First-principles data

Crystal	Symmetry	System	Theory	Remark	Result
MoSi2	I4/mmm, #139	magnesium-for-silicon substitution (Mg_Si), element-rich limits at μ_i = μ_i(pure element) or where a vacancy formation energy reaches zero, other compounds neglected	PBEsol on r2SCAN geometries	not checked against measurements; may not be converged with the cell's size	solution energy of Mg under Mo-rich conditions, relative to bulk Mg 0.62 eV; solution energy of Mg under Si-rich conditions, relative to bulk Mg 1.52 eV
NbB2	P6/mmm, #191	beryllium interstitial defect (Be_i)	optB86b-vdW on r2SCAN geometries	not checked against measurements; it pushes an atom of B off its site	heat of solution of Be from bulk beryllium 4.92 eV
interstitial Rh in amorphous Ga2O3	-	-1 charge state, Fermi level at the middle of the gap, averaged over supercells using the most stable site in each	r2SCAN	not checked against measurements; a learned potential made the glass; charge or spin leaves the guest in some cells	incorporation energy with respect to bulk Rh 3.32 eV; E_sol vs. isolated Rh atom -2.09 eV
Ru2Al3	I4/mmm	Hf on Al's site, the lowest of the inequivalent sites	RPBE on r2SCAN geometries	not checked against measurements	heat of solution of hafnium (references: bulk Hf and bulk Al) -0.31 eV
WC	P-6m2, #187	argon interstitial defect (Ar_i), minimum-energy configuration, Ar dissolved from the elemental gas	PBEsol on rescaled r2SCAN geometries	not checked against measurements; the small cell strains the interstitial, raising its energy	E_sol (no ZPE) 15.61 eV; heat of solution with the ZPE correction calculated in r2SCAN 15.68 eV
an extra Mg atom in amorphous WO3	-	charge +2, Fermi level at mid-gap, mean over cells' lowest sites	PBEsol on r2SCAN geometries	not checked against measurements; a learned potential made the glass	incorporation energy with respect to bulk Mg -6.28 eV; E_sol vs. isolated Mg atom -8.00 eV
TiB2	P6/mmm, #191	zinc-for-titanium substitution (Zn_Ti), element-rich limits at μ_i = μ_i(pure element) or where a vacancy formation energy reaches zero, other compounds neglected	RPBE on r2SCAN geometries	not checked against measurements; may not be converged with the cell's size	solution energy of Zn under Ti-rich conditions, relative to bulk Zn 4.82 eV; solution energy of Zn under B-rich conditions, relative to bulk Zn 1.71 eV
an extra Zn atom in amorphous La2Si2O7	-	charge 0, mean over cells' lowest sites	HSE06 on r2SCAN geometries	not checked against measurements; a learned potential made the glass	E_sol vs. isolated Zn atom 0.65 eV
WSi2	I4/mmm, #139	cadmium-for-tungsten substitution (Cd_W), element-rich limits at μ_i = μ_i(pure element) or where a vacancy formation energy reaches zero, other compounds neglected	RPBE on r2SCAN geometries	not checked against measurements; may not be converged with the cell's size	solution energy of Cd under W-rich conditions, relative to bulk Cd 4.67 eV; solution energy of Cd under Si-rich conditions, relative to bulk Cd 3.76 eV
an extra Pt atom in amorphous Al2O3	-	charge +3, Fermi level at mid-gap, mean over cells' lowest sites	HSE06 on r2SCAN geometries	not checked against measurements; a learned potential made the glass	E_sol vs. isolated Pt atom 0.55 eV
IrO2	P4_2/mnm, #136	gallium-for-iridium substitution (Ga_Ir), element-rich limits at μ_i = μ_i(pure element) or where a vacancy formation energy reaches zero, other compounds neglected	r2SCAN	not checked against measurements	solution energy of Ga under Ir-rich conditions, relative to bulk Ga -2.66 eV; solution energy of Ga under O-rich conditions, relative to bulk Ga -5.52 eV
an extra Sn atom in amorphous TiO2	-	charge +2, Fermi level at mid-gap, mean over cells' lowest sites	HSE06 on r2SCAN geometries	not checked against measurements; a learned potential made the glass	E_sol vs. isolated Sn atom -4.79 eV
an extra Ga atom in amorphous Ru46W28N26	-	relaxed from the largest voids, mean over sites	PBEsol on r2SCAN geometries	not checked against measurements; a learned potential made the glass; the glass settled further at some sites; an estimate, as the glass settled further at some sites	incorporation energy with respect to bulk Ga -0.26 eV
Nb2N	P-31m	F trapped at a vacancy of Nb, F next to 3 Nb and 3 N, including the vacancy's formation, F taken from HF with release of H2, removed Nb referred to the pure element	PBEsol on rescaled r2SCAN geometries	not checked against measurements	E_sol (no ZPE) 3.06 eV; heat of solution with the ZPE correction calculated in r2SCAN 3.01 eV
interstitial Li in amorphous Ti35Al15N50	-	largest interstitial voids as initial sites, relaxed, arithmetic mean over sites	r2SCAN	not checked against measurements; a learned potential made the glass	incorporation energy with respect to bulk Li -0.58 eV
an extra Sn atom in amorphous W2N	-	relaxed from the largest voids, mean over sites	PBEsol on r2SCAN geometries	not checked against measurements; a learned potential made the glass; an estimate, as the glass settled further at some sites; the glass settled further at some sites	incorporation energy with respect to bulk Sn 0.88 eV
added Au atom in a-SiN:H (H content 20 at.%)	-	+1 charge state, Fermi level at the middle of the gap, averaged over supercells using the most stable site in each	HSE06 on r2SCAN geometries	not checked against measurements; the glass is a bond-switching model; the guest binds to a flaw of the glass in some cells	E_sol vs. isolated Au atom -1.48 eV
interstitial Co in amorphous ZrSiO4	-	+3 charge state, Fermi level at the middle of the gap, averaged over supercells using the most stable site in each	r2SCAN+rVV10 on r2SCAN geometries	not checked against measurements; a learned potential made the glass	incorporation energy with respect to bulk Co 1.83 eV; E_sol vs. isolated Co atom -3.07 eV
TiSi2	Cmcm, #63	magnesium-for-silicon substitution (Mg_Si), energetically preferred site among the inequivalent ones	optB86b-vdW on r2SCAN geometries	not checked against measurements	heat of solution of magnesium (references: bulk Mg and bulk Si) 0.74 eV
an extra Fe atom in fluorosilicate glass (SiOF) with 7% F	-	charge +2, Fermi level at mid-gap, mean over cells' lowest sites	r2SCAN	not checked against measurements; the glass is a bond-switching model	incorporation energy with respect to bulk Fe 3.77 eV; E_sol vs. isolated Fe atom -0.85 eV
RuAl	Pm-3m, #221	one Br atom captured by the Ru monovacancy, Br coordination: 8 Al + 6 Ru, incl. E_f of the Ru vacancy, μ_Br from Br2(g), μ_Ru from elemental Ru	r2SCAN+rVV10 on rescaled r2SCAN geometries	not checked against measurements	E_sol (no ZPE) 3.36 eV; heat of solution with the ZPE correction calculated in r2SCAN 3.37 eV
interstitial Ag in amorphous Zn2SiO4	-	+1 charge state, Fermi level at the middle of the gap, averaged over supercells using the most stable site in each	HSE06 on r2SCAN geometries	not checked against measurements; a learned potential made the glass; the glass settled further in some cells	E_sol vs. isolated Ag atom -2.16 eV
Ni3Si	Pm-3m, #221	yttrium-for-silicon substitution (Y_Si), element-rich limits at μ_i = μ_i(pure element) or where a vacancy formation energy reaches zero, other compounds neglected	optB86b-vdW on r2SCAN geometries	not checked against measurements	solution energy of Y under Ni-rich conditions, relative to bulk Y -0.04 eV; solution energy of Y under Si-rich conditions, relative to bulk Y 1.77 eV
V2AlC	P6_3/mmc, #194	zirconium-for-vanadium substitution (Zr_V)	RPBE on r2SCAN geometries	not checked against measurements	heat of solution of zirconium (references: bulk Zr and bulk V) 0.49 eV